According to SevenNet-0 (machine-learned potential), orthorhombic AgPt2Pd2La (Imm2, No. 44) has a shear modulus (VRH average) of 41.07 GPa, a VRH-averaged elastic modulus E of 112.1 GPa, a Voigt-Reuss-Hill Poisson ratio ν_VRH of 0.365, a polycrystalline P-wave velocity of 3.939 km s⁻¹, a S-wave velocity of the polycrystalline material of 1.818 km s⁻¹ and a Debye temperature from elastic constants of 228.8 K.

At the GGA-PBEsol level, hexagonal SnTiCu (P63mc, No. 186) shows a formation enthalpy of -0.3 eV per atom.

At the GGA-PBEsol level, rhombohedral ordered Cd0.25Zn0.75Se0.25Te0.75 (R3m, No. 160) (at 4 GPa) (remark: without LO-TO splitting) shows a top zone-centre optical mode of 239 1/cm.

At the HSEsol level, LaYGa2Si2 (P-3m1) shows a density of electronic states g(E) within roughly 0.2 eV on either side of the Fermi level of 0.143 states/eV per atom.

According to LDA, monoclinic ordered Sc0.5In0.5N (P2/m, No. 10) has an average volume per atom of 12 Å^3/atom.

According to AM05, CsCl-type ruthenium monosilicide (+3.38% shear strain between [110] and [001]) has a density of electronic states g(E) within roughly 0.2 eV on either side of the Fermi level of 0.105 states/eV per atom, an energy difference ΔE with respect to the unstrained lattice of 4.271 meV atom⁻¹ and a shear stress τ of 3.387 GPa.

At the r²SCAN level, rhombohedral CdCaO2 (R-3m, No. 166) (remark: without LO-TO splitting) shows a top zone-centre optical mode of 468 1/cm.

At the r²SCAN level, perovskite KMgF3 (Pm-3m) (+3.38% shear strain between [001] and [110]) shows an energy difference ΔE with respect to the unstrained lattice of 2.332 meV atom⁻¹ and a shear stress τ of 1.752 GPa.

At the PET-OMAD-S (machine-learned potential) level, monoclinic Ge2SnTe2S2 (Cm, No. 8) shows a shear modulus (VRH average) of 14.81 GPa, a VRH-averaged elastic modulus E of 38.95 GPa, a highest zone-center phonon frequency of the computed cell of 255.9 1/cm, an energy relative to the composition-weighted average of Ge2SnTe4 and Ge2SnS4 in their C2/m forms of 18.15 meV atom⁻¹, a Voigt-Reuss-Hill Poisson ratio ν_VRH of 0.315 and a polycrystalline P-wave velocity of 3.139 km s⁻¹.

According to r2SCAN+D4, In4P3Sb (Amm2) (+0.75% biaxial strain in the (100) plane) has an average volume per atom of 28 Å^3/atom.

At the rVV10 level, triclinic PtSe2I6 (P-1, No. 2) (on the lattice of PtSe2Br6) shows a minimum optical phonon frequency ω_min at the Γ point (imaginary modes negative) of 32.03 1/cm.

According to r²SCAN, LaSc2NSe2 (P-3m1) has a minimum optical phonon frequency ω_min at the Γ point (imaginary modes negative) of 92.35 1/cm.